Computed values

Formula, Symmetry, System, Functional, Remark, Result
V4C3, "Cmmm, no. 65", "neutral C self-interstitial, C-rich case, periodic cell with 28 atoms", PET-OMat-S (machine-learned potential), -, defect formation energy -0.42 eV
ZnRh3Nb2, "P4/mmm, no. 123", -, HSE, doubtful: it includes the strain energy of another functional's geometry, energy of formation -0.58 eV/atom